First-principles data

orthorhombic nickel monophosphide (space group No. 61), (010) surface, 6.9 Å thin film by DFT (PBEsol) => surface energy 1.1 J/m^2
α-quartz silicon(IV) oxide, (0001) surface, 10.9 Å thin film by DFT (PBEsol) => surface energy 2.4 J/m^2 [measured: SiO2 (quartz, P3121): mean surface energy 0.78 J/m² (powder)]
orthorhombic ordered PtGe₀.₅Si₀.₅ (space group No. 26), (010) surface, 12.2 Å thin film by DFT (PBE) => surface energy 1.6 J/m^2
AlB2-type scandium diboride, (11-20) surface, 4.7 Å thin film by PET-OMAD-S (machine-learned potential) => surface energy 3.1 J/m^2
monoclinic cadmium pyrovanadate (space group No. 12), (110) surface, 16.6 Å thin film by PET-MAD-S 1.6 (machine-learned potential) => surface energy 0.5 J/m^2
orthorhombic TaW (space group No. 65), (010) surface, 18.5 Å thin film by DFT (PBE) => surface energy 2.7 J/m^2
monoclinic TaW₆ (space group No. 12), (001) surface, 14.0 Å thin film by r2SCAN meta-GGA (remark: doubtful: it includes the strain energy of another functional's geometry) => surface energy 4.1 J/m^2
monoclinic NbVO₅ (space group No. 8), (010) surface, 7.4 Å thin film by DFT (PBE) (remark: doubtful: it includes the strain energy of another functional's geometry) => surface energy 0.4 J/m^2